First-principles data

Compound; Symmetry; Case; Method; Result
cubic Si (elemental silicon); Fd-3m; stretched along [111], otherwise unconstrained; DFT (r2SCAN); "d_min(Si–Si) at peak stress (neighbor pairs of the unstrained lattice) 2.38 Å; longest Si–Si bond length at peak stress (bonds as defined in the unstrained crystal) 2.74 Å"
the (221)[1-10] symmetric tilt grain boundary in C11b WSi2; -; -; DFT (r2SCAN); "closest Si-Si approach 2.34 Å; minimum Si-W distance 2.41 Å; closest W-W approach 2.96 Å"